First-principles data

We ran DFT-HSE06 on Y on Zr's site next to interstitial H in HfZrO4 in Pc (net spin 0 μB at charge 0 and 1 μB at charge -1) (remark: one charge is never the lowest (negative U)) and found that its mass-weighted displacement ΔQ between the charge states (0/-1) is 2.00 amu^½ Å and its largest displacement of an atom between the charge states (0/-1) is 0.44 Å.